Q: What does binary-encounter-Bethe (BEB) theory on Hartree-Fock orbitals with an ωB97M-V threshold give for gaseous WHCl3 (name: trichlorohydridotungsten) (remark: not checked against measurements; Hartree-Fock's electronic state may differ from DFT's)?
A: The total electron-impact ionization cross section at 10 eV is 0.237 Å², the total electron-impact ionization cross section at 12 eV is 0.559 Å², the total electron-impact ionization cross section at 15 eV is 1.63 Å², the total electron-impact ionization cross section at 20 eV is 5.17 Å², the total electron-impact ionization cross section at 30 eV is 9.70 Å² and the total electron-impact ionization cross section at 50 eV is 13.2 Å².

Q: What does binary-encounter-Bethe (BEB) theory on Hartree-Fock orbitals with an ωB97M-V threshold give for gaseous IrMe(CO)2 (name: dicarbonyl(methyl)iridium) (remark: not checked against measurements; Hartree-Fock's electronic state may differ from DFT's)?
A: The total electron-impact ionization cross section at 10 eV is 0.212 Å², the total electron-impact ionization cross section at 12 eV is 0.801 Å², the total electron-impact ionization cross section at 15 eV is 2.17 Å², the total electron-impact ionization cross section at 20 eV is 4.73 Å², the total electron-impact ionization cross section at 30 eV is 9.05 Å² and the total electron-impact ionization cross section at 50 eV is 12.8 Å².

Q: What does binary-encounter-Bethe (BEB) theory on Hartree-Fock orbitals with an ωB97M-V threshold give for gaseous TiCl3(OPh) (name: trichloro(phenoxo)titanium) (remark: not checked against measurements; Hartree-Fock's electronic state may differ from DFT's)?
A: The total electron-impact ionization cross section at 10 eV is 0.196 Å², the total electron-impact ionization cross section at 12 eV is 0.843 Å², the total electron-impact ionization cross section at 15 eV is 2.78 Å², the total electron-impact ionization cross section at 20 eV is 8.10 Å², the total electron-impact ionization cross section at 30 eV is 15.9 Å² and the total electron-impact ionization cross section at 50 eV is 22.7 Å².

Q: What does binary-encounter-Bethe (BEB) theory on Hartree-Fock orbitals with an ωB97M-V threshold give for gaseous GeCl2(C2H4) (name: dichloro(ethylene)germanium) (remark: not checked against measurements)?
A: The total electron-impact ionization cross section at 10 eV is 0.0762 Å², the total electron-impact ionization cross section at 12 eV is 0.540 Å², the total electron-impact ionization cross section at 15 eV is 2.38 Å², the total electron-impact ionization cross section at 20 eV is 5.86 Å², the total electron-impact ionization cross section at 30 eV is 10.6 Å² and the total electron-impact ionization cross section at 50 eV is 14.2 Å².

Q: What does binary-encounter-Bethe (BEB) theory on Hartree-Fock orbitals with an ωB97M-V threshold give for gaseous Ni(MeCp)H (name: hydrido(methylcyclopentadienyl)nickel) (remark: not checked against measurements; its ionization threshold is unsure; Hartree-Fock's electronic state may differ from DFT's)?
A: The total electron-impact ionization cross section at 10 eV is 0.435 Å², the total electron-impact ionization cross section at 12 eV is 1.32 Å², the total electron-impact ionization cross section at 15 eV is 2.75 Å², the total electron-impact ionization cross section at 20 eV is 5.92 Å², the total electron-impact ionization cross section at 30 eV is 10.7 Å² and the total electron-impact ionization cross section at 50 eV is 14.9 Å².

Q: What does binary-encounter-Bethe (BEB) theory on Hartree-Fock orbitals with an ωB97M-V threshold give for gaseous SiEt4 (name: tetraethylsilane) (remark: not checked against measurements)?
A: The total electron-impact ionization cross section at 10 eV is 0.164 Å², the total electron-impact ionization cross section at 12 eV is 1.08 Å², the total electron-impact ionization cross section at 15 eV is 3.23 Å², the total electron-impact ionization cross section at 20 eV is 9.09 Å², the total electron-impact ionization cross section at 30 eV is 17.6 Å² and the total electron-impact ionization cross section at 50 eV is 24.6 Å².

Task: estimate the binary-encounter-Bethe (BEB) theory on Hartree-Fock orbitals with an ωB97M-V threshold result for gaseous InCl(PH3) (name: chloro(phosphine)indium) (remark: not checked against measurements).
Answer: total electron-impact ionization cross section at 10 eV 0.261 Å², total electron-impact ionization cross section at 12 eV 1.03 Å², total electron-impact ionization cross section at 15 eV 2.87 Å², total electron-impact ionization cross section at 20 eV 5.99 Å², total electron-impact ionization cross section at 30 eV 9.57 Å² and total electron-impact ionization cross section at 50 eV 12.2 Å²

Task: estimate the binary-encounter-Bethe (BEB) theory on Hartree-Fock orbitals with an ωB97M-V threshold result for gaseous GeCl2(PMe3) (name: dichloro(trimethylphosphine)germanium) (remark: not checked against measurements).
Answer: total electron-impact ionization cross section at 10 eV 0.465 Å², total electron-impact ionization cross section at 12 eV 1.31 Å², total electron-impact ionization cross section at 15 eV 3.83 Å², total electron-impact ionization cross section at 20 eV 8.77 Å², total electron-impact ionization cross section at 30 eV 15.7 Å² and total electron-impact ionization cross section at 50 eV 21.0 Å²

Task: estimate the binary-encounter-Bethe (BEB) theory on Hartree-Fock orbitals with an ωB97M-V threshold result for gaseous WOI (name: iodooxotungsten) (remark: not checked against measurements; Hartree-Fock's electronic state may differ from DFT's).
Answer: total electron-impact ionization cross section at 10 eV 0.140 Å², total electron-impact ionization cross section at 12 eV 0.809 Å², total electron-impact ionization cross section at 15 eV 2.55 Å², total electron-impact ionization cross section at 20 eV 5.22 Å², total electron-impact ionization cross section at 30 eV 8.37 Å² and total electron-impact ionization cross section at 50 eV 10.5 Å²

Q: What does binary-encounter-Bethe (BEB) theory on Hartree-Fock orbitals with an ωB97M-V threshold give for gaseous CoCl2(tmeda) (name: dichloro(tetramethylethylenediamine)cobalt) (remark: not checked against measurements; Hartree-Fock's electronic state may differ from DFT's)?
A: The total electron-impact ionization cross section at 10 eV is 0.139 Å², the total electron-impact ionization cross section at 12 eV is 0.961 Å², the total electron-impact ionization cross section at 15 eV is 3.42 Å², the total electron-impact ionization cross section at 20 eV is 8.95 Å², the total electron-impact ionization cross section at 30 eV is 17.7 Å² and the total electron-impact ionization cross section at 50 eV is 25.6 Å².

Q: What does binary-encounter-Bethe (BEB) theory on Hartree-Fock orbitals with an ωB97M-V threshold give for gaseous MoClBr (name: bromochloromolybdenum) (remark: not checked against measurements; Hartree-Fock's electronic state may differ from DFT's)?
A: The total electron-impact ionization cross section at 10 eV is 0.101 Å², the total electron-impact ionization cross section at 12 eV is 0.542 Å², the total electron-impact ionization cross section at 15 eV is 2.39 Å², the total electron-impact ionization cross section at 20 eV is 5.48 Å², the total electron-impact ionization cross section at 30 eV is 9.04 Å² and the total electron-impact ionization cross section at 50 eV is 11.6 Å².

Q: What does binary-encounter-Bethe (BEB) theory on Hartree-Fock orbitals with an ωB97M-V threshold give for gaseous Sb(NH2)3 (name: triamidoantimony) (remark: not checked against measurements)?
A: The total electron-impact ionization cross section at 10 eV is 0.256 Å², the total electron-impact ionization cross section at 12 eV is 0.874 Å², the total electron-impact ionization cross section at 15 eV is 2.28 Å², the total electron-impact ionization cross section at 20 eV is 4.77 Å², the total electron-impact ionization cross section at 30 eV is 8.39 Å² and the total electron-impact ionization cross section at 50 eV is 11.3 Å².

Q: What does binary-encounter-Bethe (BEB) theory on Hartree-Fock orbitals with an ωB97M-V threshold give for gaseous PH2(SH) (name: (sulfanyl)phosphine) (remark: not checked against measurements)?
A: The total electron-impact ionization cross section at 10 eV is 0.0430 Å², the total electron-impact ionization cross section at 12 eV is 0.802 Å², the total electron-impact ionization cross section at 15 eV is 1.95 Å², the total electron-impact ionization cross section at 20 eV is 4.14 Å², the total electron-impact ionization cross section at 30 eV is 6.76 Å² and the total electron-impact ionization cross section at 50 eV is 8.47 Å².

Task: estimate the binary-encounter-Bethe (BEB) theory on Hartree-Fock orbitals with an ωB97M-V threshold result for gaseous AlF(NH2)2 (name: diamidofluoroaluminium) (remark: not checked against measurements).
Answer: total electron-impact ionization cross section at 10 eV 0.0226 Å², total electron-impact ionization cross section at 12 eV 0.328 Å², total electron-impact ionization cross section at 15 eV 0.963 Å², total electron-impact ionization cross section at 20 eV 2.49 Å², total electron-impact ionization cross section at 30 eV 5.10 Å² and total electron-impact ionization cross section at 50 eV 7.52 Å²

Task: estimate the binary-encounter-Bethe (BEB) theory on Hartree-Fock orbitals with an ωB97M-V threshold result for gaseous AsHI (name: hydridoiodoarsenic) (remark: not checked against measurements).
Answer: total electron-impact ionization cross section at 10 eV 0.239 Å², total electron-impact ionization cross section at 12 eV 1.21 Å², total electron-impact ionization cross section at 15 eV 3.16 Å², total electron-impact ionization cross section at 20 eV 5.69 Å², total electron-impact ionization cross section at 30 eV 8.45 Å² and total electron-impact ionization cross section at 50 eV 9.86 Å²

Task: estimate the binary-encounter-Bethe (BEB) theory on Hartree-Fock orbitals with an ωB97M-V threshold result for gaseous SiCpF (name: (cyclopentadienyl)fluorosilicon) (remark: not checked against measurements).
Answer: total electron-impact ionization cross section at 10 eV 0.300 Å², total electron-impact ionization cross section at 12 eV 1.36 Å², total electron-impact ionization cross section at 15 eV 2.76 Å², total electron-impact ionization cross section at 20 eV 5.49 Å², total electron-impact ionization cross section at 30 eV 9.90 Å² and total electron-impact ionization cross section at 50 eV 13.6 Å²

Q: What does binary-encounter-Bethe (BEB) theory on Hartree-Fock orbitals with an ωB97M-V threshold give for gaseous NbO(NH2)3 (name: triamidooxoniobium) (remark: not checked against measurements; Hartree-Fock's electronic state may differ from DFT's; a structure keeps a stray imaginary mode)?
A: The total electron-impact ionization cross section at 10 eV is 0.144 Å², the total electron-impact ionization cross section at 12 eV is 0.512 Å², the total electron-impact ionization cross section at 15 eV is 1.67 Å², the total electron-impact ionization cross section at 20 eV is 4.34 Å², the total electron-impact ionization cross section at 30 eV is 8.30 Å² and the total electron-impact ionization cross section at 50 eV is 11.8 Å².

Task: estimate the binary-encounter-Bethe (BEB) theory on Hartree-Fock orbitals with an ωB97M-V threshold result for gaseous SiH2I (name: iodosilyl radical) (remark: not checked against measurements).
Answer: total electron-impact ionization cross section at 10 eV 0.265 Å², total electron-impact ionization cross section at 12 eV 1.09 Å², total electron-impact ionization cross section at 15 eV 2.82 Å², total electron-impact ionization cross section at 20 eV 5.28 Å², total electron-impact ionization cross section at 30 eV 8.10 Å² and total electron-impact ionization cross section at 50 eV 9.57 Å²

Task: estimate the binary-encounter-Bethe (BEB) theory on Hartree-Fock orbitals with an ωB97M-V threshold result for gaseous Y(SiH3)3 (name: tris(silyl)yttrium) (remark: not checked against measurements; Hartree-Fock's electronic state may differ from DFT's).
Answer: total electron-impact ionization cross section at 10 eV 0.850 Å², total electron-impact ionization cross section at 12 eV 2.34 Å², total electron-impact ionization cross section at 15 eV 5.76 Å², total electron-impact ionization cross section at 20 eV 10.7 Å², total electron-impact ionization cross section at 30 eV 16.5 Å² and total electron-impact ionization cross section at 50 eV 19.4 Å²

Task: estimate the binary-encounter-Bethe (BEB) theory on Hartree-Fock orbitals with an ωB97M-V threshold result for gaseous RuMeCl2 (name: dichloro(methyl)ruthenium) (remark: not checked against measurements; Hartree-Fock's electronic state may differ from DFT's).
Answer: total electron-impact ionization cross section at 10 eV 0.117 Å², total electron-impact ionization cross section at 12 eV 0.569 Å², total electron-impact ionization cross section at 15 eV 2.20 Å², total electron-impact ionization cross section at 20 eV 5.40 Å², total electron-impact ionization cross section at 30 eV 9.74 Å² and total electron-impact ionization cross section at 50 eV 13.3 Å²

Task: estimate the binary-encounter-Bethe (BEB) theory on Hartree-Fock orbitals with an ωB97M-V threshold result for gaseous NbF2Cl (name: chlorodifluoroniobium) (remark: not checked against measurements; Hartree-Fock's electronic state may differ from DFT's).
Answer: total electron-impact ionization cross section at 10 eV 0.0952 Å², total electron-impact ionization cross section at 12 eV 0.310 Å², total electron-impact ionization cross section at 15 eV 1.06 Å², total electron-impact ionization cross section at 20 eV 2.72 Å², total electron-impact ionization cross section at 30 eV 5.48 Å² and total electron-impact ionization cross section at 50 eV 7.91 Å²

Q: What does binary-encounter-Bethe (BEB) theory on Hartree-Fock orbitals with an ωB97M-V threshold give for gaseous Zr(vinyl)4 (name: tetravinylzirconium) (remark: not checked against measurements; Hartree-Fock's electronic state may differ from DFT's)?
A: The total electron-impact ionization cross section at 10 eV is 0.380 Å², the total electron-impact ionization cross section at 12 eV is 2.04 Å², the total electron-impact ionization cross section at 15 eV is 5.09 Å², the total electron-impact ionization cross section at 20 eV is 10.3 Å², the total electron-impact ionization cross section at 30 eV is 17.7 Å² and the total electron-impact ionization cross section at 50 eV is 23.4 Å².

Q: What does binary-encounter-Bethe (BEB) theory on Hartree-Fock orbitals with an ωB97M-V threshold give for gaseous ZnEt2(SMe2) (name: (dimethyl sulfide)diethylzinc) (remark: not checked against measurements)?
A: The total electron-impact ionization cross section at 10 eV is 0.519 Å², the total electron-impact ionization cross section at 12 eV is 1.35 Å², the total electron-impact ionization cross section at 15 eV is 3.58 Å², the total electron-impact ionization cross section at 20 eV is 8.74 Å², the total electron-impact ionization cross section at 30 eV is 16.3 Å² and the total electron-impact ionization cross section at 50 eV is 22.5 Å².

Task: estimate the binary-encounter-Bethe (BEB) theory on Hartree-Fock orbitals with an ωB97M-V threshold result for gaseous MoOCl(NH2) (name: amidochlorooxomolybdenum) (remark: not checked against measurements; Hartree-Fock's electronic state may differ from DFT's; a ground state's spin is unsure).
Answer: total electron-impact ionization cross section at 10 eV 0.106 Å², total electron-impact ionization cross section at 12 eV 0.299 Å², total electron-impact ionization cross section at 15 eV 1.33 Å², total electron-impact ionization cross section at 20 eV 3.73 Å², total electron-impact ionization cross section at 30 eV 7.14 Å² and total electron-impact ionization cross section at 50 eV 10.1 Å²